optPBE-vdW predicts that a (11-20) slab of GaAl3P3As (around 10 Å in thickness, indices relative to the ordered structure's axes, outermost As exchanged for N) has an electron affinity of 3.9 eV.